First-principles data

According to HSE06 on r2SCAN geometries, an O atom (neighbours Ga at 1.84 Å (which has 3 O), Zn at 1.92 Å (4 O), In at 2.08 Å (5 O); 2.85 Å from the defect) at an O vacancy (charge +1; the missing O was bonded to 2 In and 1 Ga; nearest metals In at 1.8 Å, Ga at 2.0 Å, Zn at 3.0 Å, In at 3.1 Å and Ga at 3.4 Å) in a-InGaZnO4 (low density, 4.75 g/cc) (remark: not checked against measurements; a learned potential made the glass; this form is never the stable one in HSE06) has a ¹⁷O isotropic hfcc of -31.3 MHz, a ¹⁷O HFC tensor principal value of least magnitude of -19.8 MHz, a ¹⁷O hyperfine tensor eigenvalue of second-largest magnitude of -20.1 MHz and a largest-magnitude principal value of the ¹⁷O hyperfine tensor of -53.8 MHz.